We ran RPBE on r2SCAN geometries on Sn on W's site in amorphous WSi2 (mean over sites) (remark: not checked against measurements; a learned potential made the glass; some hops differ from the host atom's; only 2 sites gave a value; sites were chosen for an easy hop of the host's atom) and found that its E_bind to an adjacent W vacancy (> 0 for attraction) is 0.52 eV and its vacancy-hop activation energy relative to W self-diffusion (migration barrier difference minus binding energy) is -1.82 eV.
When substitutional V on the W site in amorphous WSi₂ (averaged over the different sites) is calculated with RPBE on r2SCAN geometries (remark: not checked against measurements; a learned potential made the glass; sites were chosen for an easy hop of the host's atom), the E_bind to an adjacent W vacancy (> 0 for attraction) is -0.12 eV, the migration energy for exchange with a neighbouring W vacancy is 1.83 eV and the vacancy-hop activation energy relative to W self-diffusion (migration barrier difference minus binding energy) is -0.29 eV.
When substitutional Sn on the W site in amorphous W₂C (averaged over the different sites) is calculated with RPBE on r2SCAN geometries (remark: not checked against measurements; a learned potential made the glass; only 1 site gave a value; sites were chosen for an easy hop of the host's atom), the E_bind to an adjacent W vacancy (> 0 for attraction) is -0.50 eV.
We ran RPBE on r2SCAN geometries on substitutional Bi on the W site in amorphous W₄N (averaged over the different sites) (remark: not checked against measurements; a learned potential made the glass; only 2 sites gave a value; sites were chosen for an easy hop of the host's atom) and found that its E_bind to an adjacent W vacancy (> 0 for attraction) is 1.42 eV.